formula; symmetry; system; functional; remark; ΔH_f [eV/atom]; lab value
cubic Sb4SiSe8; F-43m; -; PBEsol+D3; -; -0.24; -
In2Al2N3P; P3m1; -; r2SCAN+SOC; doubtful: it includes the strain energy of another functional's geometry; -0.55; -
rhombohedral Pt3Zn2; R-3m; -; LDA; doubtful: it includes the strain energy of another functional's geometry; -0.36; -
monoclinic Ca2AuAsO6; C2/m; -; MACE-MPA-0 (machine-learned potential); -; -1.87; -
tetragonal NbFe4Pt5; P4/mmm; -; MACE-MPA-0 (machine-learned potential); -; -0.33; -
V5Ga2Si; I4/mcm; -; optPBE-vdW; doubtful: it includes the strain energy of another functional's geometry; -0.23; -
monoclinic Y2TaNbO8; P2; -; GGA-PBEsol; -; -3.34; -
tetragonal FeCo5Pt6; P4/mmm; -; HSE; doubtful: the cell isn't fully relaxed; -0.51; -
monoclinic Au3Ag2Sn2; C2/m; -; HSE; doubtful: it includes the strain energy of another functional's geometry; -0.03; -
hexagonal Ta3Te4; P6_3/m; -; r²SCAN; -; -0.34; -
monoclinic Ti6In6P2N; C2/m; -; PET-OMAD-S (machine-learned potential); -; -0.70; -
Pt3S2Te2Se2; -; sheet; PET-MAD-S 1.6 (machine-learned potential); -; -0.41; -
V2MoRu3; P4/mmm; -; HSE; doubtful: it includes the strain energy of another functional's geometry; -0.24; -
orthorhombic MgYRh; Pnma; -; GGA-PBEsol; -; -0.61; -
orthorhombic CoNiSnSb; Pmma; -; r²SCAN; -; -0.10; -
orthorhombic iron disilicide (FeSi2); Cmce; -; MACE-MPA-0+D3(BJ) (machine-learned potential); -; -0.55; formation enthalpy = -0.269 eV/atom (298 K)